compound  system  method  remark  fraction of the band's vibrational character from the assigned motion [%]
hydroxylated α-cristobalite SiO2(101) (single silanols, 4.9 OH/nm²)  band of the wag of CH2 bonded to C and Si (one mode per cell) at the reacting site after the step O-H* + Si(nPr)Cl3 → O-Si(nPr)Cl2* + HCl, 1.6 nm² cell  r2SCAN+rVV10  the product may have lower forms  70